HSE06+D3 predicts that SiF4 (I-43m) (at p = 6 GPa) (remark: without LO-TO splitting) has a highest phonon wavenumber at q = 0 (without LO–TO splitting) of 992 1/cm. DFT-PBEsol predicts that Sr2AlNbO6 (Fm-3m) (+1.6% uniaxial strain along [110]) (remark: without LO-TO splitting) has a highest phonon wavenumber at q = 0 (without LO–TO splitting) of 830 1/cm.